First-principles data

compound  symmetry  method  result
CaPt3As  P4/nmm  DFT (r2SCAN)  elastic constant (C11) 213 GPa; elastic constant (C12) 67.5 GPa; elastic constant (C13) 124 GPa; elastic constant (C33) 250 GPa; elastic constant (C44) 55.4 GPa; elastic constant (C66) 49.4 GPa
orthorhombic Sr2SmCu2GaO7  Ima2  DFT (r2SCAN)  elastic constant (C44) 67.5 GPa; elastic constant (C55) 51.7 GPa; elastic constant (C66) 56.1 GPa
brannerite-type MgV2O6  C2/m  DFT (r2SCAN)  elastic constant (C11) 117 GPa; elastic constant (C12) 86.5 GPa; elastic constant (C13) 22.8 GPa; elastic constant (C22) 210 GPa; elastic constant (C23) 76.7 GPa; elastic constant (C33) 85.6 GPa
C<sub>7</sub>H<sub>7</sub>Cl<sub>2</sub>NO<sub>2</sub>S  P-1, no. 2  r2SCAN+rVV10  elastic constant (C45) 0.9 GPa; elastic constant (C46) -0.8 GPa; elastic constant (C56) 0.4 GPa
C4H12N2O13Sr2  P-1  r2SCAN+rVV10  elastic constant (C24) 1.3 GPa; elastic constant (C25) 3.0 GPa; elastic constant (C26) 4.1 GPa; elastic constant (C34) -6.3 GPa; elastic constant (C35) 16.2 GPa; elastic constant (C36) 0.9 GPa
Hf2TiGa2  P4/mbm  DFT (r2SCAN)  elastic constant (C11) 230 GPa; elastic constant (C12) 66.9 GPa; elastic constant (C13) 92.5 GPa; elastic constant (C33) 187 GPa; elastic constant (C44) 114 GPa; elastic constant (C66) 91.6 GPa
C<sub>11</sub>H<sub>14</sub>ClNO<sub>2</sub>  P2<sub>1</sub>, no. 4  r2SCAN+rVV10  elastic constant (C44) 6.8 GPa; elastic constant (C55) 9.0 GPa; elastic constant (C66) 6.6 GPa; elastic constant (C15) 1.6 GPa; elastic constant (C25) 1.5 GPa; elastic constant (C35) 2.0 GPa
La<sub>5</sub>AgZn<sub>4</sub>  P4/mmm, no. 123  DFT (r2SCAN)  elastic constant (C11) 73.4 GPa; elastic constant (C12) 39.7 GPa; elastic constant (C13) 39.8 GPa; elastic constant (C33) 68.4 GPa; elastic constant (C44) 32.4 GPa; elastic constant (C66) 34.5 GPa